Compound  Space group  Case  Functional  Remark  Result
the reaction AlH(MeCp)* → Al(MeCp)* + H* on Al/Sc-terminated Al3Sc(111)  -  -  RPBE//rev-vdW-DF2  this method puts whole depositions too far uphill  reaction energy with each species adsorbed separately -0.25 eV
aluminum and tantalum co-doped tetragonal-phase Hf<sub>0.5</sub>Zr<sub>0.5</sub>O<sub>2</sub> (P42/nmc), at 6.25% and 6.25% of cation sites, respectively  -  ε<sub>xx</sub> = ε<sub>yy</sub> = +2% referred to the polar phase's (001) plane, this phase's own lowest-energy orientation, one SQS realization, Hf<sub>14</sub>Zr<sub>14</sub>Al<sub>2</sub>Ta<sub>2</sub>O<sub>64</sub>  r2SCAN+rVV10  the tetragonal cell is distorted, and is tetragonal only on average  effective CN of Al 4.0; average bond distance of Al to its bonded neighbors 1.807 Å; effective CN of Hf 6.2; average bond distance of Hf to its bonded neighbors 2.122 Å; effective CN of Zr 5.9; average bond distance of Zr to its bonded neighbors 2.120 Å
a-TiO<sub>2</sub>  -  reaction Ti-O + H2 → Ti-H + H-O of one molecule with one Ti-O bond, in the transition state of attack at Ti bonded to 5 O, leaving O bonded to 3 Ti at 101° and 124° to the reacting bond, a single 1.87 Å bond selected for low TS energy  r2SCAN+rVV10  a learned potential made the glass; other bonds change too; reducing the cations instead may be far more favourable; the attacked bond doesn't fully break  imaginary frequency (rest of the glass fixed) 493 cm^-1; internuclear distance r between the attacked titanium and the leaving oxygen 2.00 Å; interatomic distance from the attacked Ti center to the attacking H of the reacting molecule 2.50 Å; distance between the attacking H of the molecule and the transferred H 0.99 Å; interatomic distance between the departing O and the migrating H 1.20 Å
amorphous Si<sub>3</sub>N<sub>4</sub> film surface with NH<sub>2</sub> and NH site densities of 4.3 and 4.3 nm⁻², respectively  -  triethylaluminium adsorbed, lateral cell area: 1.16 nm²  r2SCAN+rVV10  not checked against measurements; one patch of a glass that a learned potential made; the slab has a lower form  adsorption energy of the intact molecule, negative when bound -1.80 eV
MoO(OH)I<sub>2</sub>/Mo(321) adsorption system  -  -  r2SCAN+rVV10//rev-vdW-DF2  the same calculation in rev-vdW-DF2 missed its lab check; a bond is so stretched that an adsorbate may be little more than its pieces; some starts fell apart, so it may be short-lived  ΔE<sub>f</sub> [Mo(s), HI(g), H<sub>2</sub>O(g), H<sub>2</sub>(g) reference] -8.30 eV
β-Ga2O3  C2/m  Zr on Ga's site, octahedral Ga site, charge +1, no free-carrier scattering, 1e20 defects/cm³  PBEsol (partly with r2SCAN force constants) + T-matrix and Boltzmann transport  the same calculation in r2SCAN missed its lab check on dopants that give free carriers; the defect's scattering is probably a little low  ⟨τ<sub>ph</sub>-def⁻¹⟩ at 1.5 THz 1.6 ns⁻¹; ⟨τ<sub>ph</sub>-def⁻¹⟩ at 2 THz 12 ns⁻¹; ⟨τ<sub>ph</sub>-def⁻¹⟩ at 3 THz 63 ns⁻¹; ⟨τ<sub>ph</sub>-def⁻¹⟩ at 4 THz 65 ns⁻¹; ⟨τ<sub>ph</sub>-def⁻¹⟩ at 6 THz 39 ns⁻¹
4H-SiC  P63mc  interstitial Mo  DD-RSH-CAM  a lower state may be missing; this method missed its lab check on levels  luminescence band width at room temperature for capture of a hole by the defect with charge 0 0.45 eV
Si(100)-(2×1), with one Cl on each dimer atom  -  -  HSE06//r2SCAN+rVV10  a thin slab's edges, which may be those of its other face  E<sub>VBM</sub> vs. vacuum level -6.49 eV; vacuum-aligned conduction band minimum -4.80 eV
tetragonal (P42/nmc) HfO2  -  clamped to the polar phase's (111) plane at 0% biaxial strain, in its own lowest orientation  r2SCAN+rVV10  this method missed its lab check; functionals disagree widely  direction-averaged clamped-strain static permittivity 82.9; clamped static out-of-plane κ for a fourfold axis about 55° to the film normal 99.1; smallest principal component of the clamped static dielectric tensor 16.7; middle principal static relative permittivity at fixed strain 89.8; largest principal static ε<sub>r</sub> at constant strain 142.0
gas-phase dissociative ionization e⁻ + Al(CH2SiMe3)Cl2 → AlCl2 + CH2SiMe3⁺ (rearranged) + 2 e⁻  -  -  r2SCAN-D4//ωB97X-D3(BJ)  not checked against measurements  thermodynamic threshold energy at 0 K 9.95 eV
ligand redistribution SiH<sub>2</sub>I<sub>2</sub>(g) + Al(CH<sub>3</sub>)<sub>3</sub>(g) → SiHI<sub>2</sub>CH<sub>3</sub>(g) + AlH(CH<sub>3</sub>)<sub>2</sub>(g)  -  -  ωB97X-D3(BJ)  -  ΔS<sub>r</sub>(T = 298 K, P = 1 bar) 5.6 J/(mol K); zero-point energy difference (products minus reactants) 0.3 kJ mol⁻¹
RhSi  P2<sub>1</sub>3  freestanding 0.64-nm-diameter nanowire oriented along the [111] direction, 20 atoms per unit cell, composition Rh<sub>10</sub>Si<sub>10</sub>  PBEsol on rescaled r2SCAN geometries  this method missed its lab check on elements' work functions; counted from a Fermi level inside its gap  workfunction ϕ 4.53 eV
deposition of NiSi<sub>2</sub>(s) from Ni(CO)<sub>4</sub>(g) and 2 SiH<sub>3</sub>N(CH<sub>3</sub>)<sub>2</sub>(g), releasing 2 HN(CH<sub>3</sub>)<sub>2</sub>(g), 4 CO(g) and 2 H<sub>2</sub>(g)  -  -  CCSD(T) with measured sublimation enthalpies and rev-vdW-DF2's formation energy of the solid  -  ΔH(298 K) of reaction 0.94 eV
AlH<sub>2</sub>I* → AlH<sub>2</sub>* + I* on Al/Co-terminated CoAl(110)  -  -  RPBE//rev-vdW-DF2  the saddle is mainly another motion than the bond's breaking  activation barrier relative to the adsorbed reactant 0.90 eV; transition-state level on the energy profile, with the gas-phase reactant as zero -2.09 eV
InGaZnO<sub>4</sub>  P2/m  lithium–hafnium complex (Li<sub>Zn</sub>–Hf<sub>In</sub>), Ga and Zn ordered in rows, charge 0, on the In site with 6 O at 2.17 to 2.23 Å, atom: Li with 5 O at 1.97 to 2.28 Å, part of the defect  r2SCAN ΔSCF  such values missed their lab check, which had only other elements  Li 1s XPS chemical shift vs. Li on the Zn site (q = -1) 0.42 eV; initial-state term of ΔE<sub>B</sub>(Li 1s) (reference: Li on the Zn site, defect charge -1) 0.41 eV; final-state component of the Li 1s CLS (vs. Li_Zn with q = -1) 0.01 eV
hydroxylated rutile SnO2(110), with 4.7 terminal OH and 4.7 bridging OH per nm²  -  surface O atom (bonded to 3 Sn; 1.8 Å below the surface's top heavy atom; one of 6 alike)  r2SCAN+rVV10  -  length of the shortest oxygen–tin bond 2.05 Å; longest O–Sn bond 2.09 Å
gaseous WFCl3⁺  -  doublet, cation of: trichlorofluorotungsten  ωB97X-D3(BJ)  -  minimum Cl atomic spin population (Hirshfeld) 0.05; max. Hirshfeld spin on any one Cl atom 0.10
reaction Ir(cyclo[CCH2CH2CHCHCH2CH2CH])* → Ir* + cyclo[CCH2CH2CHCHCH2CH2CH]* on Ir(111) precovered with 3.9 O per nm²  -  simulation cell of 1.03 nm² in the surface plane  optB88-vdW//rev-vdW-DF2  the same calculation in rev-vdW-DF2 missed its lab check on clean surfaces' barriers; the saddle has no imaginary mode on a rigid slab; the layer rearranges into a higher form than its reference, and a lower one may exist; the barrier may be too low, as DFT didn't follow the whole path; DFT didn't follow the whole path  activation barrier relative to the adsorbed reactant 1.93 eV; reverse activation barrier from the separately adsorbed products 1.29 eV; transition-state destabilisation relative to the clean surface, both energies referenced to the gas (positive = less stable) 0.45 eV
bare RuAl(110)  -  Si atom (in H4NSi3; bonded to H and N, and to 2 Ru and 2 Al of the surface) of reacted trisilylamine (split into H4NSi3 (on Al and Ru) and 5 × H (on Ru)), coverage 1.00 per nm²  RPBE ΔSCF on r2SCAN+rVV10 geometries  not checked against measurements; other products may be lower  ΔE<sub>B</sub>(Si 2p3/2) relative to Si bound to 3 H and N in gaseous SiH<sub>3</sub>(NSi<sub>2</sub>H<sub>6</sub>), after adding the work function Φ of the adsorbate-free surface -3.00 eV
NiCl<sub>2</sub>* → NiCl* + Cl* on Ni/Si-terminated NiSi(111)  -  -  optB88-vdW//rev-vdW-DF2  the same calculation in rev-vdW-DF2 missed its lab check; it probably has a faster way to split  activation barrier relative to the adsorbed reactant 0.21 eV; transition-state level on the energy profile, with the gas-phase reactant as zero -3.82 eV
SiMe2(NMe2)2 adsorbed on W(110), with half a layer of O in threefold hollows (2×1)  -  adsorbed without dissociation, 0.88/nm²  r2SCAN+rVV10  not checked against measurements  E<sub>slab</sub>+ads − E<sub>slab</sub> − E<sub>ads</sub>,free -1.02 eV
Zn/Si co-substituted AlN in the layered hexagonal phase, kept flat, with cation-site fractions of 25% and 25%, respectively  -  zero external stress, random alloy modelled by one Al<sub>24</sub>Zn<sub>12</sub>Si<sub>12</sub>N<sub>48</sub> SQS  DFT (LDA)  not checked against measurements  energy difference from the wurtzite phase, E − E<sub>wurtzite</sub> 354.9 meV per formula unit
a-InGaZnO (In:Ga:Zn = 4:2:3)  -  O atom (bonded to 1 Ga and 2 Zn; to 1 In, 1 Ga and 2 Zn without the defect; 2.74 Å from the defect) at an O vacancy (charge +2; the missing O was bonded to 1 In, 1 Ga and 2 Zn; nearest metals Zn at 2.3 Å, Zn at 2.3 Å, Ga at 2.9 Å, Ga at 3.2 Å and In at 3.7 Å)  LAK on r2SCAN geometries  such values missed their lab check; a learned potential made the glass; includes a lasting rearrangement of the glass  ¹⁷O QCC (C_Q) 4.57 MHz
gas-phase ion-pair formation e⁻ + IrMe(CO) → Ir(CO)⁺ + CH3⁻ + e⁻  -  -  PBE0-D3(BJ)//ωB97X-D3(BJ)  not checked against measurements; includes a large, rough spin-orbit shift  thermodynamic threshold energy at 0 K 11.02 eV